First-principles data

When the (010) surface of Y2CoSi2 in C2/m (4.1 Å film) is calculated with DFT (r2SCAN), the mean distance to the nearest neighbour is 2.495 Å, the distance between the film's outermost nuclei is 2.428 Å and the shortest distance between two atoms is 2.263 Å.
When the (11-20) surface of NbMoN in P3m1 (7.7 Å film) is calculated with DFT (r2SCAN), the mean distance to the nearest neighbour is 2.054 Å, the distance between the film's outermost nuclei is 6.263 Å and the shortest distance between two atoms is 2.002 Å.
When the (101) surface of CaSc4Ni5 in P4/mmm (12.4 Å film) is calculated with DFT (r2SCAN), the mean distance to the nearest neighbour is 2.617 Å, the distance between the film's outermost nuclei is 11.41 Å and the shortest distance between two atoms is 2.449 Å.
When the (11-20) surface of MgLa2SnO6 in R-3 (11.4 Å film) is calculated with hybrid DFT (HSE06), the mean distance to the nearest neighbour is 2.085 Å, the distance between the film's outermost nuclei is 10.62 Å and the shortest distance between two atoms is 1.983 Å.
When a thin (100)-oriented layer of LaAg4Al2 (about 10 Å thick (on the ordered crystal's own axes), with Li for the outermost Ag) is calculated with DFT-PBEsol, the mean distance to the nearest neighbour is 2.740 Å, the height between the outermost atoms is 10.03 Å and the distance from a replaced site to the nearest atom of the rest of the film is 2.736 Å.
When the (101) surface of Ba2Zn in I4/mcm (8.2 Å film) is calculated with DFT (r2SCAN), the mean distance to the nearest neighbour is 3.445 Å, the distance between the film's outermost nuclei is 6.267 Å and the shortest distance between two atoms is 3.385 Å.
When a (11-20)-oriented Zr4GeC2As surface in #187 (8.4 Å film) is calculated with DFT (r2SCAN), the mean distance to the nearest neighbour is 2.349 Å, the distance between the film's outermost nuclei is 7.627 Å and the shortest distance between two atoms is 2.191 Å.
When a (100)-oriented YRhNiB2C surface in #119 (7.2 Å film) is calculated with DFT (r2SCAN), the mean distance to the nearest neighbour is 1.850 Å, the distance between the film's outermost nuclei is 5.503 Å and the shortest distance between two atoms is 1.450 Å.
We ran DFT (r2SCAN) on the (010) surface of SrLaIr2Ge4 in Amm2 (4.4 Å film) and found that its mean distance to the nearest neighbour is 2.626 Å, its distance between the film's outermost nuclei is 3.366 Å and its shortest distance between two atoms is 2.466 Å.
We ran DFT (r2SCAN) on the (100) surface of Cu2SnTe3 in Imm2 (4.3 Å film) and found that its mean distance to the nearest neighbour is 2.550 Å, its distance between the film's outermost nuclei is 2.725 Å and its shortest distance between two atoms is 2.510 Å.
We ran DFT (r2SCAN) on a (101)-oriented Sc5IrPt4 surface in #123 (12.8 Å film) and found that its mean distance to the nearest neighbour is 2.721 Å, its distance between the film's outermost nuclei is 11.98 Å and its shortest distance between two atoms is 2.566 Å.
When the (10-11) surface of Hf2C in R-3m (11.1 Å film) is calculated with DFT (r2SCAN), the mean distance to the nearest neighbour is 2.236 Å, the distance between the film's outermost nuclei is 9.488 Å and the shortest distance between two atoms is 2.188 Å.
We ran DFT (r2SCAN) on the (001) surface of Hf2CrN3 in I4/mmm (6.6 Å film) and found that its mean distance to the nearest neighbour is 2.112 Å, its distance between the film's outermost nuclei is 4.382 Å and its shortest distance between two atoms is 2.033 Å.
We ran DFT (r2SCAN) on a (100)-oriented ZrIn2Al surface in #139 (10.3 Å film) and found that its mean distance to the nearest neighbour is 2.933 Å, its distance between the film's outermost nuclei is 8.688 Å and its shortest distance between two atoms is 2.845 Å.
We ran DFT (r2SCAN) on a (11-20)-oriented SrIrZn2 surface in #166 (8.6 Å film) and found that its mean distance to the nearest neighbour is 2.651 Å, its distance between the film's outermost nuclei is 6.684 Å and its shortest distance between two atoms is 2.469 Å.
We ran DFT-PBEsol on a (10-11)-oriented Fe3AlGe surface in #166 (16.8 Å film) and found that its mean distance to the nearest neighbour is 2.419 Å, its distance between the film's outermost nuclei is 15.85 Å and its shortest distance between two atoms is 2.348 Å.
We ran DFT (r2SCAN) on a (11-20)-oriented Mg2CuAl surface in #194 (10.9 Å film) and found that its mean distance to the nearest neighbour is 2.611 Å, its distance between the film's outermost nuclei is 9.314 Å and its shortest distance between two atoms is 2.403 Å.
We ran DFT-PBEsol on a (010)-oriented ReFeP surface in #62 (3.7 Å film) and found that its mean distance to the nearest neighbour is 2.331 Å, its distance between the film's outermost nuclei is 2.541 Å and its shortest distance between two atoms is 2.278 Å.
We ran DFT-PBEsol on a (001) film of La2Ni3Si2 (about 12 Å thick (on the ordered crystal's own axes), with Pt for the outermost Ni) and found that its mean distance to the nearest neighbour is 2.522 Å, its height between the outermost atoms is 10.86 Å and its distance from a replaced site to the nearest atom of the rest of the film is 2.355 Å.
We ran DFT (r2SCAN) on a (110)-oriented Co5GeSi4 surface in #83 (9.1 Å film) and found that its mean distance to the nearest neighbour is 2.271 Å, its distance between the film's outermost nuclei is 7.944 Å and its shortest distance between two atoms is 2.206 Å.
We ran DFT (r2SCAN) on a (100)-oriented RbKSc2As2O surface in #107 (4.3 Å film) and found that its mean distance to the nearest neighbour is 2.580 Å, its distance between the film's outermost nuclei is 4.094 Å and its shortest distance between two atoms is 2.013 Å.
When the (001) surface of Al12Si in Im-3 (7.6 Å film) is calculated with DFT (r2SCAN), the mean distance to the nearest neighbour is 2.689 Å, the distance between the film's outermost nuclei is 6.355 Å and the shortest distance between two atoms is 2.570 Å.
We ran hybrid DFT (HSE06) on a (001)-oriented scheelite-type LiScF4 surface (10.0 Å film) and found that its mean distance to the nearest neighbour is 1.918 Å, its distance between the film's outermost nuclei is 9.426 Å and its shortest distance between two atoms is 1.872 Å.
When the (10-10) surface of Ag2V3S6Te in P-62m (9.4 Å film) is calculated with DFT (r2SCAN), the mean distance to the nearest neighbour is 2.360 Å, the distance between the film's outermost nuclei is 8.237 Å and the shortest distance between two atoms is 2.177 Å.